Simulation summary

formula & symmetry & theory & result \\
\hline
orthorhombic YZnIn intermetallic & Imm2 & r²SCAN & electrons per atom (filled shells, In 5p) 2.8; band centre from the Fermi level (filled shells, In 5p) -2.46 eV \\
tetragonal SrPtGa$_{6}$ intermetallic & P4/mmm & r²SCAN & electrons per atom (filled shells, Pt 5d) 8.9; band centre from the Fermi level (filled shells, Pt 5d) -4.05 eV; electrons per atom (filled shells, Ga 4s) 1.1; band centre from the Fermi level (filled shells, Ga 4s) -6.75 eV; electrons per atom (filled shells, Ga 4p) 2.2; band centre from the Fermi level (filled shells, Ga 4p) -3.57 eV \\
orthorhombic palladium platinum arsenide PdPt$_{3}$As & Cmcm & r²SCAN & electrons per atom (filled shells, Pd 4d) 9.2; band centre from the Fermi level (filled shells, Pd 4d) -2.95 eV; electrons per atom (filled shells, Pt 5d) 9.0; band centre from the Fermi level (filled shells, Pt 5d) -3.28 eV; electrons per atom (filled shells, As 4s) 1.6; band centre from the Fermi level (filled shells, As 4s) -12.78 eV \\
orthorhombic BaCO$_{3}$ & Pmmn & r²SCAN & electrons per atom (filled shells, Ba 5p) 6.0; band centre from the valence band top (filled shells, Ba 5p) -10.98 eV; electrons per atom (filled shells, C 2p) 1.4; band centre from the valence band top (filled shells, C 2p) -5.86 eV; electrons per atom (filled shells, O 2p) 4.9; band centre from the valence band top (filled shells, O 2p) -3.03 eV \\
orthorhombic C$_{6}$H$_{8}$FNO$_{2}$ & P2$_{1}$2$_{1}$2$_{1}$ & r²SCAN+rVV10 & electrons per atom (filled shells, C 2p) 2.6; band centre from the valence band top (filled shells, C 2p) -5.34 eV; electrons per atom (filled shells, H 1s) 0.7; band centre from the valence band top (filled shells, H 1s) -5.73 eV; electrons per atom (filled shells, O 2p) 4.5; band centre from the valence band top (filled shells, O 2p) -3.61 eV \\
Ba6AgI5 & C2/m & r²SCAN+rVV10 & electrons per atom (filled shells, Ag 4d) 9.9; band centre from the Fermi level (filled shells, Ag 4d) -4.92 eV; electrons per atom (filled shells, Ba 5p) 6.0; band centre from the Fermi level (filled shells, Ba 5p) -15.02 eV; electrons per atom (filled shells, I 5p) 5.7; band centre from the Fermi level (filled shells, I 5p) -5.54 eV \\
CsHgCl2 & I4/mmm & r²SCAN+rVV10 & electrons per atom (filled shells, Cs 5p) 6.0; band centre from the Fermi level (filled shells, Cs 5p) -7.50 eV; electrons per atom (filled shells, Hg 5d) 10; band centre from the Fermi level (filled shells, Hg 5d) -6.26 eV; electrons per atom (filled shells, Cl 3p) 5.7; band centre from the Fermi level (filled shells, Cl 3p) -2.49 eV \\
CuCoRhF6 & Pc & r²SCAN+U & electrons per atom (filled shells, Cu 3d) 9.4; band centre from the Fermi level (filled shells, Cu 3d) -1.74 eV; electrons per atom (filled shells, Co 3d) 7.1; band centre from the Fermi level (filled shells, Co 3d) -4.31 eV; electrons per atom (filled shells, Rh 4d) 7.3; band centre from the Fermi level (filled shells, Rh 4d) -2.45 eV \\
rhombohedral strontium zirconium arsenide SrZrAs$_{2}$ & R3m & r²SCAN+rVV10 & electrons per atom (filled shells, Zr 4d) 2.7; electrons per atom (filled shells, As 4s) 1.7; band centre from the Fermi level (filled shells, As 4s) -10.45 eV; electrons per atom (filled shells, As 4p) 4.2; band centre from the Fermi level (filled shells, As 4p) -2.40 eV \\
orthorhombic TaVNiPt intermetallic & Pmmm & r²SCAN & electrons per atom (filled shells, Pt 5d) 8.8; band centre from the Fermi level (filled shells, Pt 5d) -4.58 eV \\
rhombohedral GdTlPo$_{2}$ & R$\bar{3}$m & r²SCAN+rVV10 & electrons per atom (filled shells, Gd 5d) 1.8; band centre from the valence band top (filled shells, Gd 5d) -2.79 eV; electrons per atom (filled shells, Gd 4f) 7.1; band centre from the valence band top (filled shells, Gd 4f) -6.14 eV; electrons per atom (filled shells, Tl 6s) 1.9; band centre from the valence band top (filled shells, Tl 6s) -5.59 eV \\
Y3Pd4Al7 & C2/m & r²SCAN & electrons per atom (filled shells, Y 4d) 2.1; band centre from the Fermi level (filled shells, Y 4d) -2.38 eV; electrons per atom (filled shells, Pd 4d) 9.3; band centre from the Fermi level (filled shells, Pd 4d) -3.87 eV; electrons per atom (filled shells, Al 3p) 2.2; band centre from the Fermi level (filled shells, Al 3p) -3.07 eV \\
monoclinic KPdSn intermetallic & C2/m & r²SCAN & electrons per atom (filled shells, Sn 5p) 2.9; band centre from the Fermi level (filled shells, Sn 5p) -2.22 eV \\
orthorhombic lanthanum yttrium tantalum oxide La$_{2}$YTaO$_{7}$ & Cmcm & r²SCAN & electrons per atom (filled shells, La 5d) 1.1; band centre from the valence band top (filled shells, La 5d) -2.53 eV; electrons per atom (filled shells, La 4f) 0.2; band centre from the valence band top (filled shells, La 4f) -1.36 eV; electrons per atom (filled shells, Y 4d) 1.1; band centre from the valence band top (filled shells, Y 4d) -2.18 eV \\
orthorhombic scandium gallium silicide Sc$_{3}$Ga$_{3}$Si & Imm2 & r²SCAN & electrons per atom (filled shells, Sc 3d) 1.8; band centre from the Fermi level (filled shells, Sc 3d) -1.57 eV; electrons per atom (filled shells, Ga 4s) 1.1; band centre from the Fermi level (filled shells, Ga 4s) -6.92 eV; electrons per atom (filled shells, Ga 4p) 2.5; band centre from the Fermi level (filled shells, Ga 4p) -2.84 eV \\
tetragonal NbNiRhPt intermetallic & I$\bar{4}$m2 & r²SCAN & electrons per atom (filled shells, Pt 5d) 8.8; band centre from the Fermi level (filled shells, Pt 5d) -4.08 eV \\
hexagonal cesium chromium iodide Cs$_{3}$Cr$_{2}$I$_{9}$ & P6$_{3}$/mmc & r²SCAN+U+rVV10 & electrons per atom (filled shells, Cs 5p) 6.0; band centre from the valence band top (filled shells, Cs 5p) -7.55 eV; electrons per atom (filled shells, Cr 3d) 4.7; band centre from the valence band top (filled shells, Cr 3d) -2.39 eV; electrons per atom (filled shells, I 5p) 5.4; band centre from the valence band top (filled shells, I 5p) -1.67 eV \\
cubic aluminum titanium nitride Al$_{3}$TiN$_{4}$ & Pm$\bar{3}$m & r²SCAN & electrons per atom (filled shells, Al 3p) 0.8; band centre from the Fermi level (filled shells, Al 3p) -7.48 eV; electrons per atom (filled shells, Ti 3d) 2.5; band centre from the Fermi level (filled shells, Ti 3d) -4.37 eV; electrons per atom (filled shells, N 2p) 4.5; band centre from the Fermi level (filled shells, N 2p) -6.18 eV \\
ScHf2Co2 & P4/mbm & r²SCAN & electrons per atom (filled shells, Sc 3d) 1.8; band centre from the Fermi level (filled shells, Sc 3d) -1.65 eV; electrons per atom (filled shells, Hf 5d) 3.2; band centre from the Fermi level (filled shells, Hf 5d) -2.10 eV; electrons per atom (filled shells, Co 3d) 7.9; band centre from the Fermi level (filled shells, Co 3d) -2.02 eV \\
cubic Sr$_{2}$AlSbO$_{6}$ & Fm$\bar{3}$m & r²SCAN & electrons per atom (filled shells, Al 3p) 0.7; band centre from the valence band top (filled shells, Al 3p) -4.35 eV; electrons per atom (filled shells, Sb 5s) 0.6; band centre from the valence band top (filled shells, Sb 5s) -8.47 eV; electrons per atom (filled shells, Sb 5p) 1.1; band centre from the valence band top (filled shells, Sb 5p) -5.10 eV \\
La2In8Ga & P4/mmm & r²SCAN & electrons per atom (filled shells, In 5p) 1.7; band centre from the Fermi level (filled shells, In 5p) -2.89 eV; electrons per atom (filled shells, Ga 4s) 1.1; band centre from the Fermi level (filled shells, Ga 4s) -6.55 eV; electrons per atom (filled shells, Ga 4p) 2.1; band centre from the Fermi level (filled shells, Ga 4p) -4.14 eV \\
tetragonal Y$_{2}$CrZnAs$_{2}$O$_{2}$ & P$\bar{4}$m2 & r²SCAN & electrons per atom (filled shells, As 4s) 1.7; band centre from the Fermi level (filled shells, As 4s) -11.30 eV; electrons per atom (filled shells, As 4p) 4.2; band centre from the Fermi level (filled shells, As 4p) -3.12 eV; electrons per atom (filled shells, O 2p) 4.9; band centre from the Fermi level (filled shells, O 2p) -4.56 eV \\
orthorhombic YPdPtAg intermetallic & Pmmm & r²SCAN & electrons per atom (filled shells, Y 4d) 2.1; band centre from the Fermi level (filled shells, Y 4d) -3.78 eV; electrons per atom (filled shells, Pd 4d) 9.3; band centre from the Fermi level (filled shells, Pd 4d) -3.47 eV; electrons per atom (filled shells, Pt 5d) 9.1; band centre from the Fermi level (filled shells, Pt 5d) -3.60 eV \\
trigonal lanthanum magnesium copper germanide LaMgCu$_{2}$Ge$_{2}$ & P$\bar{3}$m1 & r²SCAN & electrons per atom (filled shells, Ge 4s) 1.5; band centre from the Fermi level (filled shells, Ge 4s) -8.66 eV; electrons per atom (filled shells, Ge 4p) 3.5; band centre from the Fermi level (filled shells, Ge 4p) -2.70 eV \\
hexagonal ordered Mg$_{0.9375}$Zn$_{0.0625}$ & P$\bar{6}$m2 & r²SCAN & electrons per atom (filled shells, Zn 3d) 10; band centre from the Fermi level (filled shells, Zn 3d) -7.39 eV \\
orthorhombic FeGe$_{2}$O$_{4}$ & Imma & r²SCAN+U & electrons per atom (filled shells, O 2p) 5.0; band centre from the valence band top (filled shells, O 2p) -5.22 eV \\
monoclinic MgCrAs$_{2}$O$_{7}$ & P2$_{1}$/c & r²SCAN+U & electrons per atom (filled shells, Cr 3d) 4.3; band centre from the valence band top (filled shells, Cr 3d) -1.39 eV; electrons per atom (filled shells, As 4s) 0.5; band centre from the valence band top (filled shells, As 4s) -11.22 eV; electrons per atom (filled shells, As 4p) 1.1; band centre from the valence band top (filled shells, As 4p) -7.26 eV \\
Mn3SiC & Cmcm & r²SCAN & electrons per atom (filled shells, Mn 3d) 5.8; band centre from the Fermi level (filled shells, Mn 3d) -2.66 eV; electrons per atom (filled shells, Si 3p) 3.1; band centre from the Fermi level (filled shells, Si 3p) -4.35 eV; electrons per atom (filled shells, C 2p) 3.4; band centre from the Fermi level (filled shells, C 2p) -5.14 eV \\
TbPaGe2O8 & I-4m2 & r²SCAN & electrons per atom (filled shells, Tb 5d) 1.1; band centre from the valence band top (filled shells, Tb 5d) -2.41 eV; electrons per atom (filled shells, Pa 6d) 1.5; band centre from the valence band top (filled shells, Pa 6d) -3.04 eV; electrons per atom (filled shells, Pa 5f) 1.4; band centre from the valence band top (filled shells, Pa 5f) -1.77 eV \\
Ba4Pd3Ag & Pmm2 & r²SCAN & electrons per atom (filled shells, Ba 5p) 6.0; band centre from the Fermi level (filled shells, Ba 5p) -14.13 eV; electrons per atom (filled shells, Pd 4d) 9.7; band centre from the Fermi level (filled shells, Pd 4d) -2.57 eV; electrons per atom (filled shells, Ag 4d) 9.9; band centre from the Fermi level (filled shells, Ag 4d) -5.18 eV \\
La2YSi2 & P4/mbm & r²SCAN & electrons per atom (filled shells, La 5d) 2.2; band centre from the Fermi level (filled shells, La 5d) -1.91 eV; electrons per atom (filled shells, La 4f) 0.2; band centre from the Fermi level (filled shells, La 4f) -1.07 eV; electrons per atom (filled shells, Y 4d) 1.8; band centre from the Fermi level (filled shells, Y 4d) -1.62 eV \\
orthorhombic MgZr$_{3}$PdPt$_{2}$In$_{2}$ & Amm2 & r²SCAN & electrons per atom (filled shells, In 5s) 1.2; band centre from the Fermi level (filled shells, In 5s) -6.29 eV; electrons per atom (filled shells, In 5p) 2.5; band centre from the Fermi level (filled shells, In 5p) -2.88 eV \\